## AuCu/Si(110) metal-semiconductor junction
r2SCAN results
interface energy: 0.71 J/m²

## YAg/diamond(110) metal-semiconductor junction
r2SCAN results
interface energy: 3.04 J/m²